Calculated properties

When P on N's site next to S on N's site in wurtzite GaN [P63mc] (charge +1) is calculated with r²SCAN, the Ga Bader charge Q<sub>B</sub> (single atom, 3.7 Å from defect centre, 2nd highest value among 3 types there) is 1.55 e, the Bader atomic charge of a single gallium atom located 3.7 Å from the centre of the defect, ranked highest by value of 3 types at that distance is 1.63 e, the ⟨q<sub>Bader</sub>⟩ over 4 N atoms at 4.3 Å from the defect centre is -1.60 e and the Bader charge of one N atom 4.9 Å from the defect center is -1.60 e.